When a slab model of the orthorhombic Pca21 Hf0.5Zr0.5O2 (011) surface (free-standing, 8 cation layers) (polarization along c, alternating Hf/Zr cation planes, biaxially strained by -1.5%, bare surfaces) is calculated with r²SCAN+rVV10 (remark: the same calculation in HSE06 missed its lab check; it may have no barrier to the lower form; only metastable; the k-mesh can miss a band edge), the IE from the bulk valence band edge (P⁺ face) is 5.28 eV and the ionisation energy from the bulk band edge (polarisation's negative face) is 7.32 eV.

When a free-standing (211) film of 5 cation layers cut from antipolar orthorhombic (Pbca) ZrO2 (indexed on a 10.1 × 5.3 × 5.1 Å cell, with 4 × (O replaced by NH) on each face per 91 Å² cell) is calculated with one-shot HSE06 on r²SCAN+rVV10 orbitals and geometries (remark: not checked against measurements; sensitive to the arrangement of H; the k-mesh can miss a band edge), the ionization energy averaged over both surfaces is 6.36 eV, the Eea averaged over the two sides is 1.75 eV and the theoretical band gap Eg (counting any surface states) is 4.61 eV.

When an m-HfO2 (001) slab in vacuum (P21/c, 6 cation layers) (2×1 cell, bare, doped with 1 N for O and 1 F for O per 53 Å² cell, dopants in the outermost cation layer) is calculated with r²SCAN+rVV10 (remark: not checked against measurements; the k-mesh can miss a band edge), the E_vac − E_VBM at the surface closest to the dopants is 6.85 eV, the ionization energy (IE) on the side opposite the dopants is 7.37 eV, the electron affinity (EA) at the face closest to the dopants is 2.92 eV, the E_vac − E_CBM at the far surface is 3.44 eV and the theoretical band gap Eg (counting any surface states) is 3.93 eV.